Calculated properties

When a Ga atom (bonded to 4 O; 3.15 Å from the defect) at an O vacancy holding one H (charge -1; as H on metal; the missing O was bonded to 2 In and 1 Ga; nearest metals Ga at 1.8 Å, In at 2.2 Å, In at 2.5 Å, Ga at 3.2 Å and In at 3.5 Å) in low-density amorphous structure of InGaZnO4 at 5.24 grams per cubic centimetre is calculated with r2SCAN meta-GGA (remark: such values missed their lab check; a learned potential made the glass; metals trap two of the electrons, and in HSE06 such forms are almost never as stable as charge +1; includes a lasting rearrangement of the glass), the ⁷¹Ga C_Q is -17.2 MHz and the asymmetry η_Q of the quadrupole coupling tensor is 0.22.

When a Ga atom (bonded to 5 O at 1.83 to 2.05 Å) in glassy Ga2O3 (quenched, defect-free, sample ID 4) is calculated with r2SCAN with semicore states (remark: such values missed their lab check; a learned potential made the glass), the ⁷¹Ga C_Q is 10.8 MHz.

We ran HSE06 on r2SCAN geometries on a Ga atom (bonded to 4 O; 3.23 Å from the defect) at interstitial H (charge -1; as H on metal; nearest metals Ga at 1.6 Å, Ga at 2.2 Å, Ga at 3.2 Å, Ga at 3.3 Å and In at 3.4 Å) in In-Ga-Zn oxide (amorphous, 1:4:1 metal atomic ratio) (remark: such values missed their lab check; a learned potential made the glass; usually not the lowest form at this charge; includes a lasting rearrangement of the glass) and found that its ⁷¹Ga C_Q is 19.7 MHz.